DFT results

ordered In0.75Ga0.25Se0.75S0.25 (space group #156), biaxially strained by -1.6% in the (0001) plane; PBE+D3(BJ); strain normal to the (0001) plane: 1.141 %
In7AlP3Sb5 (space group P3m1), +0.8% biaxial strain in the (0001) plane; GGA-PBEsol; strain normal to the (0001) plane: -0.448 %
α-Ta2C (space group #164), biaxially strained by -1% in the (0001) plane; GGA-PBEsol; strain normal to the (0001) plane: 0.596 %
ScInN2 (space group R-3m), -3.6% biaxial strain in the (0001) plane; GGA-PBEsol; strain normal to the (0001) plane: 2.092 %
YGe2InTe5 (space group #156), biaxially strained by -2% in the (0001) plane; rev-vdW-DF2; strain normal to the (0001) plane: 1.576 %
FeRuBi2O6 (space group #146), biaxially strained by +1% in the (0001) plane; GGA-PBEsol; strain normal to the (0001) plane: -1.730 %
ordered In0.75Al0.25Sb (space group #160), biaxially strained by +3% in the (0001) plane; GGA-PBEsol; strain normal to the (0001) plane: -1.717 %
Zr2Hf2C3N (space group #166), biaxially strained by +0.5% in the (0001) plane; r²SCAN; strain normal to the (0001) plane: -0.237 %
trigonal Se (space group P3221), +1.6% biaxial strain in the (0001) plane; PBE+D3(BJ); strain normal to the (0001) plane: -0.843 %
ordered InSe0.5S0.5 (space group #187), biaxially strained by -1% in the (0001) plane; r²SCAN+D3(BJ); strain normal to the (0001) plane: 0.697 %
ε-Ni3N, biaxially strained by -2% in the (0001) plane; GGA-PBE; strain normal to the (0001) plane: 2.331 %
ordered ZnS0.5Se0.5 (space group #186), biaxially strained by +1% in the (0001) plane; GGA-PBE; strain normal to the (0001) plane: -0.583 %
1T-SnSe2 (space group #164), biaxially strained by -1% in the (0001) plane; PBE+D3(BJ); strain normal to the (0001) plane: 1.074 %
ordered In0.75Ga0.25Se0.5S0.5 (space group #156), biaxially strained by -3% in the (0001) plane; PBE+D3(BJ); strain normal to the (0001) plane: 1.737 %
SnC (space group #160), biaxially strained by +1.5% in the (0001) plane; GGA-PBE; strain normal to the (0001) plane: -0.493 %
Pt2VSe4Te2 (space group #164), biaxially strained by +1% in the (0001) plane; PBE+D3(BJ); strain normal to the (0001) plane: -1.256 %
Al3P2As (space group #156), biaxially strained by +1.6% in the (0001) plane; GGA-PBE; strain normal to the (0001) plane: -0.780 %
TiSiC2 (space group P3m1), +2.4% biaxial strain in the (0001) plane; GGA-PBE; strain normal to the (0001) plane: -2.925 %
TiAgSc2N4 (space group #187), biaxially strained by -1.5% in the (0001) plane; GGA-PBEsol; strain normal to the (0001) plane: 1.139 %
Ga2Ca (space group #194), biaxially strained by +2% in the (0001) plane; r²SCAN; strain normal to the (0001) plane: -1.363 %
PbAg2AsI (space group #156), biaxially strained by +1.5% in the (0001) plane; GGA-PBEsol; strain normal to the (0001) plane: -1.603 %
GaBP2 (space group #156), biaxially strained by -0.5% in the (0001) plane; GGA-PBEsol; strain normal to the (0001) plane: 0.140 %
TiBi2MgO6 (space group #146), biaxially strained by -1.6% in the (0001) plane; DFT-LDA; strain normal to the (0001) plane: 1.290 %
Hg3Cd3MgTe7 (space group #160), biaxially strained by -1% in the (0001) plane; GGA-PBEsol; strain normal to the (0001) plane: 0.847 %
ordered W0.5Mo0.5S2 (space group #160), biaxially strained by +2.25% in the (0001) plane; PBE+D3(BJ); strain normal to the (0001) plane: -1.125 %
MoSiC2 (space group #156), biaxially strained by -0.75% in the (0001) plane; r²SCAN; strain normal to the (0001) plane: 0.469 %
MoReS2Te2 (space group #156), biaxially strained by +2% in the (0001) plane; PBE+D3(BJ); strain normal to the (0001) plane: -1.345 %
SnSSe (space group #186), biaxially strained by -1.5% in the (0001) plane; PBE+D3(BJ); strain normal to the (0001) plane: 1.129 %
In3Ag3Mg2 (space group #187), biaxially strained by -1.2% in the (0001) plane; GGA-PBE; strain normal to the (0001) plane: 1.226 %
WN (space group #186), biaxially strained by -2.4% in the (0001) plane; GGA-PBEsol; strain normal to the (0001) plane: 1.724 %
ordered Ga1.5Al0.5O3 (space group #146), biaxially strained by -1% in the (0001) plane; GGA-PBE; strain normal to the (0001) plane: 0.669 %
α-NaS (space group #189), biaxially strained by -1% in the (0001) plane; GGA-PBE; strain normal to the (0001) plane: 0.389 %